Simulation summary

At the LAK on r2SCAN geometries level, a Zn atom (bonded to 3 O; to 4 O without the defect; 1.84 Å from the defect) at an O vacancy (charge 0; the missing O was bonded to 4 Zn; nearest metals Zn at 1.6 Å, Zn at 1.7 Å, Zn at 1.8 Å, Zn at 2.5 Å and In at 3.0 Å) in amorphous In-Zn oxide (In:Zn = 1:5) (remark: such values missed their lab check; a learned potential made the glass; it may ionize in a larger cell; the sign means little, as η is near 1) shows a nuclear quadrupole coupling constant C_Q of ⁶⁷Zn of -18.8 MHz. According to r2SCAN, a Zn atom (bonded to 4 O; 2.58 Å from the defect) at interstitial H (charge +1; as a hydroxyl; nearest metals Zn at 2.4 Å, Zn at 2.4 Å, Zn at 2.5 Å, Zn at 2.6 Å and Zn at 2.8 Å) in amorphous Ga-Zn oxide (Ga:Zn = 1:5) (remark: such values missed their lab check; a learned potential made the glass; includes a lasting rearrangement of the glass) has a nuclear quadrupole coupling constant C_Q of ⁶⁷Zn of -16.7 MHz and an EFG asymmetry parameter η of 0.72. At the r2SCAN level, a Zn atom (bonded to 4 O; 3.34 Å from the defect) at interstitial H (charge -1; as H on metal; nearest metals Zn at 1.7 Å, In at 1.8 Å, Zn at 2.7 Å, Zn at 2.8 Å and Zn at 3.0 Å) in a-In–Ga–Zn–O with cation ratio In:Ga:Zn = 2:1:3 (remark: such values missed their lab check; a learned potential made the glass; usually not the lowest form at this charge; includes a lasting rearrangement of the glass) shows a nuclear quadrupole coupling constant C_Q of ⁶⁷Zn of -19.1 MHz and an EFG asymmetry parameter η of 0.47. At the LAK on r2SCAN geometries level, a Zn atom (bonded to 4 O; 3.67 Å from the defect) at an O vacancy with one H 2.2 Å away (charge -1; as H on metal; the missing O was bonded to 1 Ga and 3 Zn; the metals nearest to the vacant site are Ga at 1.5 Å, Zn at 1.7 Å, Zn at 1.8 Å, Zn at 2.0 Å and Ga at 3.3 Å) in amorphous ternary oxide containing gallium and zinc in a mole ratio of 1 to 1 (remark: such values missed their lab check; a learned potential made the glass; metals trap two of the electrons; the sign means little, as η is near 1) shows a nuclear quadrupole coupling constant C_Q of ⁶⁷Zn of -20.9 MHz.